Formula	Symmetry	Method	Result
Zr-Cu-In compound ZrCuIn	#216	r²SCAN	magnetic moment 0.00 μB/atom
NiGeTeO6	P-31c	r2SCAN+U	average volume per atom 10.6 Å³/atom
tungsten manganese carbide (W3Mn20C6)	#166	r²SCAN	ρ_calc 9.15 g cm⁻³; signed distance to the hull of all other phases (positive above) 167 meV atom⁻¹; cohesive energy E_c 4.54 eV/atom; N(E_F) 0.61 per eV per atom
NaSi2N3	#36	HSE06	calculated minimum direct energy gap 5.89 eV